Computed values

Cd₂ZnSeTe₂ (010) surface [Imm2], 8.8 Å film by LDA → electron affinity χ 4.41 eV
antifluorite Na₂Se (110) surface, 14.5 Å film by LDA → electron affinity χ 2.94 eV
ScInAl2N4 [P3m1], (11-20) surface, 8.3 Å film by B3LYP → electron affinity χ 2.69 eV
WMoS₃Te [Pm], atomically thin sheet, 2 layers by r²SCAN+D3(BJ) (remark: doubtful) → electron affinity χ 5.33 eV
TlAs, (110) film, about 9 Å thick by PBEsol → electron affinity χ 4.45 eV
WSSe [Pm], atomically thin sheet, 1 layer by PBE (remark: doubtful) → electron affinity χ 3.13 eV
Na₂BiSbO₄ (100) surface [C2], 11.8 Å film by PBE → electron affinity χ 3.89 eV
GaAlP2 [P-4m2], (100) surface, 5.8 Å film by PBEsol → electron affinity χ 5.13 eV